Simulation summary

crystal; case; theory; crystallographic density Dx [g/cc]; E_coh [eV atom⁻¹]; density of states at the Fermi level [per eV per atom]; observed
C54 titanium digermanide; spin polarization neglected; r2SCAN meta-GGA; 6.76; 4.54; 0.33; TiGe2 (TiSi2 type, Fddd): density = 6.69 g/cm³ (X-ray)